Calculated properties

binary-encounter-Bethe (BEB) theory on Hartree-Fock orbitals with an ωB97M-V threshold gives gaseous Si(NMe2)3(OH) (name: tris(dimethylamino)(hydroxy)silane) (remark: not checked against measurements) a total electron-impact ionization cross section at 10 eV of 0.445 Å², a total electron-impact ionization cross section at 12 eV of 1.30 Å², a total electron-impact ionization cross section at 15 eV of 3.08 Å², a total electron-impact ionization cross section at 20 eV of 8.52 Å², a total electron-impact ionization cross section at 30 eV of 17.3 Å² and a total electron-impact ionization cross section at 50 eV of 25.1 Å².
binary-encounter-Bethe (BEB) theory on Hartree-Fock orbitals with an ωB97M-V threshold predicts that gaseous SbH2(SiMe3) (name: dihydrido(trimethylsilyl)antimony) (remark: not checked against measurements) has a total electron-impact ionization cross section at 10 eV of 0.488 Å², a total electron-impact ionization cross section at 12 eV of 1.35 Å², a total electron-impact ionization cross section at 15 eV of 3.43 Å², a total electron-impact ionization cross section at 20 eV of 7.70 Å², a total electron-impact ionization cross section at 30 eV of 13.3 Å² and a total electron-impact ionization cross section at 50 eV of 17.2 Å².